First-principles data

hybrid DFT (HSE06) run on HgCd4Se5 [P3m1] finished: calculated Eg = 0.95 eV
DFT (r2SCAN) run on orthorhombic Fe2Ge [Cmcm] finished: atomic volume = 12.6 Å³ per atom